Simulation summary

r²SCAN run on rhombohedral BaCo₆S₈ (R-3, No. 148) finished: ⟨q_Bader⟩(Ba) = 1.51 e, ⟨q_Bader⟩(Co) = 0.72 e, ⟨q_Bader⟩(S) = -0.73 e
r2SCAN+rVV10 run on monoclinic C₁₂H₁₇NO₄ (C2/c, No. 15) finished: ⟨q_Bader⟩(C) = 0.33 e, ⟨q_Bader⟩(H) = 0.12 e, ⟨q_Bader⟩(O) = -1.26 e, ⟨q_Bader⟩(N) = -1.06 e
r²SCAN run on rhombohedral Ba₆NiPd₂Au (R3, No. 146) finished: ⟨q_Bader⟩(Ba) = 1.00 e, ⟨q_Bader⟩(Ni) = -1.48 e, ⟨q_Bader⟩(Pd) = -1.57 e, ⟨q_Bader⟩(Au) = -1.39 e
r2SCAN+rVV10 run on Tl2SiTe3 (P-1) finished: ⟨q_Bader⟩(Tl) = 0.48 e, ⟨q_Bader⟩(Si) = 0.90 e, ⟨q_Bader⟩(Te) = -0.62 e
r²SCAN run on monoclinic CaNiZn₁₁ (C2/m, No. 12) finished: ⟨q_Bader⟩(Ca) = 1.35 e, ⟨q_Bader⟩(Ni) = -0.44 e, ⟨q_Bader⟩(Zn) = -0.08 e
r2SCAN+rVV10 run on rhombohedral C₈H₂₄F₆N₂Tc (R-3, No. 148) finished: ⟨q_Bader⟩(N) = -1.05 e, ⟨q_Bader⟩(H) = 0.10 e, ⟨q_Bader⟩(Tc) = 2.40 e, ⟨q_Bader⟩(C) = 0.21 e, ⟨q_Bader⟩(F) = -0.71 e
r²SCAN run on trigonal Pb₃Ga₃SbSi₂O₁₄ (P321, No. 150) finished: ⟨q_Bader⟩(Pb) = 1.50 e, ⟨q_Bader⟩(Ga) = 1.98 e, ⟨q_Bader⟩(Sb) = 3.09 e, ⟨q_Bader⟩(Si) = 3.30 e, ⟨q_Bader⟩(O) = -1.44 e
r²SCAN run on WNi12Ga3 (P4/mmm) finished: ⟨q_Bader⟩(W) = 0.87 e, ⟨q_Bader⟩(Ni) = -0.18 e, ⟨q_Bader⟩(Ga) = 0.44 e
r²SCAN run on MgGaBO4 (Cmcm) finished: ⟨q_Bader⟩(Mg) = 1.76 e, ⟨q_Bader⟩(Ga) = 1.94 e, ⟨q_Bader⟩(B) = 2.42 e, ⟨q_Bader⟩(O) = -1.53 e
r2SCAN+rVV10 run on monoclinic Bi₃AsS₃ (P2₁/m, No. 11) finished: ⟨q_Bader⟩(Bi) = 1.16 e, ⟨q_Bader⟩(As) = -0.80 e, ⟨q_Bader⟩(S) = -0.89 e
r²SCAN run on YNiGa2Al4 (P4/mmm) finished: ⟨q_Bader⟩(Y) = 1.64 e, ⟨q_Bader⟩(Ni) = -3.74 e, ⟨q_Bader⟩(Ga) = -2.03 e, ⟨q_Bader⟩(Al) = 1.54 e
r²SCAN run on monoclinic Ca₃Ni₂Zn₄ (C2/m, No. 12) finished: ⟨q_Bader⟩(Ca) = 1.34 e, ⟨q_Bader⟩(Ni) = -0.75 e, ⟨q_Bader⟩(Zn) = -0.63 e
r2SCAN+rVV10 run on orthorhombic Y₅Si₂Bi₂ (Cmce, No. 64) finished: ⟨q_Bader⟩(Y) = 1.56 e, ⟨q_Bader⟩(Si) = -2.14 e, ⟨q_Bader⟩(Bi) = -1.77 e
r²SCAN run on TaPd2Pt8 (C2/m) finished: ⟨q_Bader⟩(Ta) = 1.92 e, ⟨q_Bader⟩(Pd) = 0.10 e, ⟨q_Bader⟩(Pt) = -0.26 e
r²SCAN run on Ni5Pt6Zn (Immm) finished: ⟨q_Bader⟩(Ni) = 0.43 e, ⟨q_Bader⟩(Pt) = -0.47 e, ⟨q_Bader⟩(Zn) = 0.68 e
r²SCAN run on hexagonal Sc₁₀Ga₃Sb₃ (P-62m, No. 189) finished: ⟨q_Bader⟩(Sc) = 1.29 e, ⟨q_Bader⟩(Ga) = -2.23 e, ⟨q_Bader⟩(Sb) = -2.05 e
r²SCAN run on Sc4Ni2CuAg (R-3m) finished: ⟨q_Bader⟩(Sc) = 1.50 e, ⟨q_Bader⟩(Ni) = -1.57 e, ⟨q_Bader⟩(Cu) = -1.41 e, ⟨q_Bader⟩(Ag) = -1.45 e
r2SCAN+rVV10 run on RbKZn2Cl6 (C2/c) finished: ⟨q_Bader⟩(Rb) = 0.88 e, ⟨q_Bader⟩(K) = 0.88 e, ⟨q_Bader⟩(Zn) = 1.18 e, ⟨q_Bader⟩(Cl) = -0.69 e
r2SCAN+U run on rhombohedral CaCr₂HfO₆ (R3, No. 146) finished: ⟨q_Bader⟩(Ca) = 1.60 e, ⟨q_Bader⟩(Cr) = 1.87 e, ⟨q_Bader⟩(Hf) = 2.67 e, ⟨q_Bader⟩(O) = -1.33 e
r²SCAN run on orthorhombic Ti₈CoGa₂ (Immm, No. 71) finished: ⟨q_Bader⟩(Ti) = 0.75 e, ⟨q_Bader⟩(Co) = -2.36 e, ⟨q_Bader⟩(Ga) = -1.80 e
r²SCAN run on monoclinic Mg₃Au₈ (C2/m, No. 12) finished: ⟨q_Bader⟩(Mg) = 1.65 e, ⟨q_Bader⟩(Au) = -0.62 e
r²SCAN run on MoGa5 (R-3c) finished: ⟨q_Bader⟩(Mo) = 0.14 e, ⟨q_Bader⟩(Ga) = -0.03 e
r2SCAN+rVV10 run on monoclinic K₃Ca₂NpSe₆ (C2/m, No. 12) finished: ⟨q_Bader⟩(K) = 0.80 e, ⟨q_Bader⟩(Ca) = 1.50 e, ⟨q_Bader⟩(Np) = 1.92 e, ⟨q_Bader⟩(Se) = -1.22 e
r²SCAN run on monoclinic Hf₄Mn₃Co (P2/m, No. 10) finished: ⟨q_Bader⟩(Hf) = 0.94 e, ⟨q_Bader⟩(Mn) = -0.80 e, ⟨q_Bader⟩(Co) = -1.36 e
r²SCAN run on CoAsTe (Pbca) finished: ⟨q_Bader⟩(Co) = 0.16 e, ⟨q_Bader⟩(As) = -0.12 e, ⟨q_Bader⟩(Te) = -0.04 e
r²SCAN run on orthorhombic ordered V₃Sn₀.₇₅Si₀.₂₅ (Pmmm, No. 47) finished: ⟨q_Bader⟩(V) = 0.43 e, ⟨q_Bader⟩(Sn) = -1.25 e, ⟨q_Bader⟩(Si) = -1.39 e
r²SCAN run on tetragonal Y₂Cu₃AgGe₄ (P-4m2, No. 115) finished: ⟨q_Bader⟩(Y) = 1.74 e, ⟨q_Bader⟩(Cu) = -0.32 e, ⟨q_Bader⟩(Ag) = -0.41 e, ⟨q_Bader⟩(Ge) = -0.53 e
r2SCAN+rVV10 run on monoclinic C₁₅H₂₂O₂ (P2₁, No. 4) finished: ⟨q_Bader⟩(C) = 0.12 e, ⟨q_Bader⟩(H) = 0.03 e, ⟨q_Bader⟩(O) = -1.21 e
r²SCAN run on cubic Rb₄CaZn₃F₁₂ (Im-3m, No. 229) finished: ⟨q_Bader⟩(Rb) = 0.90 e, ⟨q_Bader⟩(Ca) = 1.65 e, ⟨q_Bader⟩(Zn) = 1.51 e, ⟨q_Bader⟩(F) = -0.82 e
r²SCAN run on LiCuPaS3 (P21/m) finished: ⟨q_Bader⟩(Li) = 0.90 e, ⟨q_Bader⟩(Cu) = 0.43 e, ⟨q_Bader⟩(Pa) = 2.15 e, ⟨q_Bader⟩(S) = -1.16 e
r2SCAN+rVV10 run on triclinic C₁₂H₁₂Br₄CuN₂ (P-1, No. 2) finished: ⟨q_Bader⟩(N) = -1.32 e, ⟨q_Bader⟩(H) = 0.07 e, ⟨q_Bader⟩(Cu) = 0.94 e, ⟨q_Bader⟩(C) = 0.17 e, ⟨q_Bader⟩(Br) = -0.30 e
r²SCAN run on orthorhombic BaCaTi₂O₆ (Amm2, No. 38) finished: ⟨q_Bader⟩(Ba) = 1.57 e, ⟨q_Bader⟩(Ca) = 1.63 e, ⟨q_Bader⟩(Ti) = 2.28 e, ⟨q_Bader⟩(O) = -1.29 e